Si at the Σ3 (112)[1-10] symmetric tilt grain boundary (coherent twin) in bcc Mo, solute coverage of 1.37 nm⁻² | PBEsol (remark: the same calculation in r2SCAN missed its lab check) | segregation energy from its most stable site in bulk Mo (negative if bound) (most stable site) -0.15 eV